DFT results

With hybrid DFT (HSE06), we obtain for the point defect Sr_Y in pyrochlore Y2Mo2O7 (1 in 8) a substitution energy of 1.37 eV.
Calculations on the point defect Ir_W in WAl5 (space group P6322) (1 in 8) with PET-OMAD-S (machine-learned potential) yield a substitution energy of -0.73 eV.
Calculations on the point defect Mn_In (site 2 of 2) in super-Cmcm InSb (1 in 12) with AM05 (remark: doubtful: it includes the strain energy of another functional's geometry) yield a substitution energy of 1.24 eV.
With PET-MAD-S 1.6 (machine-learned potential), we obtain for the point defect I_S (site 3 of 3) in Cd3S2Te (space group Fdd2) (1 in 8) a substitution energy of 0.76 eV.
Calculations on the point defect Fe_Mo (site 4 of 4) in ordered MoS1.75Te0.25 (space group P3m1) (1 in 12) with MACE-MPA-0+D3(BJ) (machine-learned potential) yield a substitution energy of 1.60 eV.
Calculations on the point defect Au_Ir (next to 10 Ir and 2 Ti) in TiIr7 (space group Fm-3m) (1 in 28) with DFT (LDA) (remark: doubtful: it includes the strain energy of another functional's geometry) yield a substitution energy of 1.11 eV.
With BEEF-vdW, we obtain for Bi substituting for Sc (site 1 of 3) in Y3Sc5S8 (space group R-3m) (1 in 10) (remark: doubtful: it includes the strain energy of another functional's geometry) a substitution energy of 3.54 eV.
With hybrid DFT (HSE06), we obtain for the point defect Cu_Rh (site 2 of 2) in VRh6Al (space group P4/mmm) (1 in 24) a substitution energy of 0.67 eV.
Calculations on the point defect Mo_Ir (site 2 of 2) in TaIr (space group Pmma) (1 in 12) with PET-OMAD-S (machine-learned potential) (remark: doubtful: the cell, or its vacuum, may be too small for this result) yield a substitution energy of 1.57 eV.
Calculations on C substituting for N (site 2 of 3) in α-P3N5 (space group C2/c) (1 in 20) with r2SCAN+D3(BJ)-ATM yield a substitution energy of 3.67 eV.
Calculations on the point defect Pb_Al in ordered In0.5Al0.5Sb (space group R3m) (1 in 7) with PET-MAD-S 1.6 (machine-learned potential) yield a substitution energy of 0.79 eV.
Calculations on the point defect Sn_Sb in LiCu2SbSe4 (space group I-42m) (1 in 4) with hybrid DFT (HSE06) yield a substitution energy of -0.23 eV.
Calculations on the point defect As_Se in Zn3S2Se (space group P3m1) (1 in 4) with PET-OMat-S (machine-learned potential) yield a substitution energy of 1.84 eV.
With optPBE-vdW, we obtain for W substituting for Ti (7-fold site) in Ti2PdNiSi4 (space group Pm) (1 in 8) (remark: doubtful: it includes the strain energy of another functional's geometry) a substitution energy of 2.12 eV.
With hybrid DFT (HSE06), we obtain for the point defect Si_Al (site 2 of 2) in ordered In0.6Al0.4Sb (space group R3m) (1 in 8) a substitution energy of 1.75 eV.
Calculations on the point defect Pd_Al in fluorite-type PtAl2 (space group Fm-3m) (1 in 16) with DFT (LDA) (remark: doubtful: it includes the strain energy of another functional's geometry) yield a substitution energy of 1.07 eV.
Calculations on the point defect Pb_Sr in Sr2AuBiO6 (space group C2/m) (1 in 10) with hybrid DFT (HSE06) yield a substitution energy of 4.32 eV.
Calculations on the point defect Li_Na in ordered Cs0.5Rb0.5NaS (space group P4mm) (1 in 8) with DFT (PBEsol) yield a substitution energy of -0.23 eV.
With DFT (LDA), we obtain for Hg substituting for Al in Mg3ZnAl3 (space group P63/m) (1 in 12) (remark: doubtful: it includes the strain energy of another functional's geometry) a substitution energy of -0.66 eV.
Calculations on Ag substituting for In (site 2 of 3) in MgLa2Zn3In4 (space group C222) (1 in 12) with hybrid DFT (HSE06) yield a substitution energy of 0.38 eV.
With DFT (PBEsol), we obtain for the point defect Pb_Al in chalcopyrite AgAlSe2 (space group I-42d) (1 in 10) a substitution energy of 2.09 eV.
With DFT (r2SCAN), we obtain for the point defect O_N in LaNiSiN (space group P4/nmm) (1 in 8) a substitution energy of -2.63 eV.
With vdW-DF2, we obtain for the point defect P_Se in ordered Cd0.5Hg0.5S0.75Se0.25 (space group Pm) (1 in 4) a substitution energy of 1.42 eV.
Calculations on the point defect Br_S in 2H-SnS2 (1 in 18) with LAK (remark: doubtful: it includes the strain energy of another functional's geometry) yield a substitution energy of 0.34 eV.